CuTaS₃ (Pnma), Hᵢ | r2SCAN, against HSE06's band edges | formation energy of interstitial H⁺ at the valence-band top: 0.44 eV
OsGa₂ (Fddd), Hᵢ | r2SCAN+rVV10, against HSE06's band edges | formation energy of interstitial H⁺ at the valence-band top: 1.35 eV